First-principles data

D022-Ga3Ti, (100)-oriented surface, 5.7 Å film | DFT-PBE | surface energy per unit area: 1.41 J m⁻²
Al2GaP2As (Imm2), (010)-oriented surface, 5.9 Å film | DFT (r2SCAN) | average nearest-neighbor distance: 2.363 Å | film thickness t from the outermost nuclear positions: 4.482 Å | minimum interatomic distance: 2.325 Å